V2MoRu (Fm-3m)
functional: DFT-r2SCAN
ρ(300 K): 15.3 μΩ-cm

SmAg2Zn3 (P6/mmm)
functional: DFT-r2SCAN
ρ(300 K): 22.2 μΩ-cm

Sc5Se7 (C2/m)
functional: DFT-r2SCAN
ρ(300 K): 102.5 μΩ-cm

ScNiCu (Pnma)
functional: DFT-r2SCAN
ρ(300 K): 22.9 μΩ-cm

NdMg5Sb4 (P-3m1)
functional: DFT-r2SCAN
ρ(300 K): 58.3 μΩ-cm

Y5Ni2Al3 (Cmcm)
functional: DFT-r2SCAN
ρ(300 K): 129.4 μΩ-cm

ScZr5N6 (C2/m)
functional: DFT-r2SCAN
ρ(300 K): 18.2 μΩ-cm

Ti3TaC4 (Pm-3m)
functional: DFT-r2SCAN
ρ(300 K): 14.0 μΩ-cm

LuMg2 (Fd-3m)
functional: DFT-r2SCAN
ρ(300 K): 18.2 μΩ-cm

Zr2BS MAX phase
functional: DFT-r2SCAN
ρ(300 K): 27.7 μΩ-cm

Hf3GeC2 (P6_3/mmc)
functional: DFT-r2SCAN
ρ(300 K): 18.4 μΩ-cm

Sc5Pd4Si6 (Immm)
functional: DFT-r2SCAN
ρ(300 K): 52.8 μΩ-cm